| formula | system | functional | remark | result |
|---|---|---|---|---|
| amorphous TiO2 film surface with an areal OH density of 4.1/nm² | reaction O-[C4H12NSi]* + Ru(EtCp)2 → O-Ru(EtCp)* + [C4H12NSi]EtCp* (Ru(EtCp)2 = bis(ethylcyclopentadienyl)ruthenium) at a full inhibitor layer of bis(dimethylamino)dimethylsilane (bound by SiMe2(NMe2)2 + H* → SiC4H12N* + C2H7N; 2.0 per nm²), less one molecule per cell,, A = 1.46 nm², P = 10 Pa | transition-state theory on optB88-vdW//r²SCAN+rVV10 | not checked against measurements; an unconfirmed saddle; one patch of a glass that a learned potential made; with estimated vibrations | lg(k/s⁻¹) for the reaction starting from the adsorbed state, 250 °C -20.9 |
| gas-phase dissociation RuCpMe(CO)⁻ → RuMe(CO) + Cp⁻ | - | ωB97M-V//ωB97X-D3(BJ) | not checked against measurements | dissociation energy at 0 K 3.30 eV |
| gas-phase dissociation Mo(iPrCp)2 → Mo(iPrCp) + iPrCp | - | B2GP-PLYP-D3(BJ)//ωB97X-D3(BJ) | not checked against measurements | bond cleavage energy at 0 K 5.84 eV |
| Al on W's site in a stack of monoclinic HfO2(010) between W(110) electrodes with 5.6 more O per nm² | topmost electrode plane facing the oxide at interface 1, 1 O + 10 W ligands, N_s = 9.4×10¹³ cm⁻² | HSE06 | one site in one model | Bader charge of the Al atom 1.54 e |